Calculated properties

According to DFT (r2SCAN), BaSb3 (space group P21/c) (at 8 GPa) has a calculated band gap of 0.0 eV.

According to PET-OMat-S+D3(BJ) (machine-learned potential), C12H10Cl2HgN2O4 (space group P-1) (under biaxial strain of -4.5% in the (001) plane) has an energy relative to the unstrained cell of 3.352 meV/atom and a mean in-plane stress, positive in tension of -1.129 GPa.